Calculated properties

formula, case, theory, remark, oxygen-17 quadrupolar coupling C_Q [MHz], asymmetry parameter η of the electric field gradient tensor
amorphous In-Ga-O with In:Ga = 1:2, "O atom (neighbours Ga at 1.82 Å (which has 5 O), Ga at 1.85 Å (4 O), In at 2.09 Å (6 O); 3.66 Å from the defect) at interstitial H (charge -1; as H on metal; nearest metals Ga at 1.5 Å, Ga at 1.9 Å, Ga at 2.8 Å, In at 3.0 Å and Ga at 3.1 Å)", LAK on r²SCAN geometries, such values missed their lab check; a learned potential made the glass; usually not the lowest form at this charge, 4.38, 0.41
InGaZnO₄ quenched into the amorphous state at 3 K ps⁻¹, "O atom (bonded to 1 In and 2 Ga; 3.35 Å from the defect) at interstitial H (charge +1; as a hydroxyl; nearest metals In at 2.6 Å, In at 2.6 Å, In at 2.6 Å, Zn at 2.7 Å and Zn at 3.0 Å)", DFT (r2SCAN), such values missed their lab check; a learned potential made the glass, 5.37, 0.19